DFT results

ramsdellite titanium(IV) oxide, ε$_{biax}$ = -1.2% in the (100) plane by r2SCAN meta-GGA -> longest O bond length in the first coordination shell 2.108 angstrom, out-of-plane strain normal to (100) 1.059 %